Task: estimate the r2SCAN-L result for rhombohedral Sc<sub>2</sub>MgO<sub>4</sub> [R3m].
Answer: volume 12 A^3/atom

Q: What does PET-OMAD-S (machine-learned potential) give for monoclinic Sr<sub>2</sub>MoO<sub>5</sub> [C2] (pressurized to 6 GPa)?
A: The volume is 15 A^3/atom.